DFT results

Crystal, Case, Theory, Remark, Mean distance between titanium and its coordinating neighbours [Å], Minimum Ti bond distance d_min [Å], Effective co-ordination number of titanium, Largest Ti displacement magnitude u_max from ideal positions [Å], Largest O displacement magnitude u_max from ideal positions [Å]
Ruddlesden-Popper Sr4Ti3O10 with 2 Sr replaced by La and 2 Ti replaced by Sc per 2 formula units, "lowest in energy of the arrangements tried, cell shape and volume relaxed, space group P1", r2SCAN+rVV10, not checked against measurements; the Ruddlesden-Popper cell can't hold tilts that may lower it, 1.955, 1.913, 5.9, 0.10, 0.45